compound & symmetry & case & method & remark & surface energy per unit area [J m⁻²] \\
\hline
ZrNbO4(001) surface & C2/m, monoclinic & slab thickness = 19.2 Å & r2SCAN+D3(BJ) & doubtful: a missing or small moment may come from starting with too little spin, or none & 0.93 \\
LaRu2Si2N(100) surface & I4/mmm, tetragonal & slab thickness = 10.2 Å & r2SCAN & - & 2.05 \\
NpNi2Ge2(100) surface & I4/mmm, tetragonal & slab thickness = 6.0 Å & rVV10 & not the ground state & 1.56 \\
ordered Sc0.4In0.2Al0.4N(010) surface & Imm2, orthorhombic & slab thickness = 4.4 Å & r2SCAN & - & 1.07 \\
Ba4LaO5(100) surface & I4, tetragonal & slab thickness = 8.5 Å & HSEsol & doubtful: it includes the strain energy of another functional's geometry & 0.48 \\
ScZrRuIr & F-43m & (110) surface, 11.4 Å film & r2SCAN & - & 2.20 \\
PtNi2Ga(100) surface & I-4m2, tetragonal & slab thickness = 5.6 Å & PET-OMat-S (machine-learned potential) & - & 1.81 \\
Li4BaBi2(10-10) surface & R-3m, rhombohedral & slab thickness = 4.2 Å & PBEsol & doubtful: the cells may differ in a second way, such as a distortion that only some of them made, so their differences needn't come from the stated change & 0.64 \\
ordered GaP0.6As0.4(010) surface & Imm2, orthorhombic & slab thickness = 9.8 Å & HSE06 & - & 0.69 \\
low-cristobalite aluminium orthophosphate(110) surface & C222_1, orthorhombic & slab thickness = 10.2 Å & LAK & doubtful: it includes the strain energy of another functional's geometry & 1.22 \\
TaFe2Pt(100) surface & I-4m2, tetragonal & slab thickness = 3.7 Å & r2SCAN & doubtful: it includes the strain energy of another functional's geometry & 2.66 \\
Ti3TaIn2C2(11-20) surface & P3m1, trigonal & slab thickness = 4.7 Å & r2SCAN+SOC & doubtful: it includes the strain energy of another functional's geometry & 2.31 \\
gallium(III) fluoride(10-10) surface & R-3c, rhombohedral & slab thickness = 4.3 Å & PBEsol & doubtful: the cells may differ in a second way, such as a distortion that only some of them made, so their differences needn't come from the stated change & 0.41 \\
NbNiAs(100) surface & Pnma, orthorhombic & slab thickness = 9.4 Å & TM & doubtful: it includes the strain energy of another functional's geometry & 2.66 \\
ordered Ga0.7Al0.3(110) surface & C2/m, monoclinic & slab thickness = 15.3 Å & r2SCAN & - & 0.61 \\
lithium metatitanate(010) surface & C2/c, monoclinic & slab thickness = 8.6 Å & PBEsol & - & 2.09 \\
TiNi4Al5(110) surface & P4/mmm, tetragonal & slab thickness = 8.0 Å & PET-OMat-S (machine-learned potential) & - & 1.59 \\
Y6GaTe5 & C2/m & (010) surface, 19.2 Å film & PBEsol & - & 0.75 \\
YRhGa(010) surface & Pnma, orthorhombic & slab thickness = 8.5 Å & r2SCAN & - & 1.47 \\
In2AlBSb4(010) surface & Cm, monoclinic & slab thickness = 4.3 Å & HSE06 & doubtful: it includes the strain energy of another functional's geometry & 0.31 \\
Ta2Mo5(10-11) surface & R-3m, rhombohedral & slab thickness = 3.8 Å & r2SCAN+SOC & - & 3.24 \\
Lu4Hf3O12(100) surface & P-1, triclinic & slab thickness = 12.0 Å & r2SCAN & - & 1.56 \\
KNaPdS2(010) surface & Cmc2_1, orthorhombic & slab thickness = 16.5 Å & r2SCAN & - & 0.58 \\
TiVSi4(001) surface & C2/m, monoclinic & slab thickness = 7.1 Å & r2SCAN+rVV10 & - & 1.65 \\